Within AM05, GaAsO4 in C2221 (on the lattice of GaPO4) is found to have a calculated band-gap energy of 3.35 eV.
tetragonal OPYZn in #129 was studied in LAK (remark: doubtful: it includes the strain energy of another functional's geometry), where its formation energy per atom equals -2.05 eV per atom.
rhombohedral LaPSeSr in #160 was studied in PET-MAD-S 1.6 (machine-learned potential), where its lowest Γ-point phonon frequency excluding acoustic modes (imaginary reported as negative) equals 92.50 1/cm.
Within HSE06+D3(BJ), SbOBr in P4/nmm is found to have a formation energy per atom of -1.15 eV per atom.
LaPtGa in P63/mmc was studied in DFT-HSE06 (remark: doubtful: it includes the strain energy of another functional's geometry), where its formation energy per atom equals -1.13 eV per atom.
Within optPBE-vdW, B2NAs in P-4m2 (remark: doubtful: the gap is so narrow that the bands may be crossed or inverted) is found to have a calculated direct gap E_g,dir of 0.119 eV.
Within r²SCANh, trigonal ordered AlP₀.₅As₀.₅ in #156 ((0001) in-plane biaxial strain of -2.4%) is found to have a V/N of 20.7 A^3/atom.
orthorhombic Ge₃O₈Pb in #65 was studied in DFT (LDA), where its electron effective mass equals 0.16 m₀.
cubic AuMoTi₂ in #225 was studied in DFT-HSE06, where its compression modulus equals 185 GPa.
wurtzite boron monophosphide (under uniaxial strain of +3% in the [112̄0] direction) was studied in DFT-r2SCAN, where its avg. transverse strain ε_T equals -0.246 %.
Within DFT-PBEsol, tetragonal Cu₃Ru₂ in #139 is found to have an elastic modulus C33 of 253.6 GPa, an elastic modulus C44 of 117.5 GPa, a Voigt-Reuss-Hill Poisson ratio ν_VRH of 0.367, a polycrystalline longitudinal sound velocity of 5.433 km s⁻¹, an aggregate shear-wave velocity V_S of 2.493 km s⁻¹ and a Debye temperature Θ_D from the average sound velocity of 362.3 K.
monoclinic AsBiCs₂Ga₂O in #8 was studied in revPBE0, where its V/N equals 31.2 A^3/atom.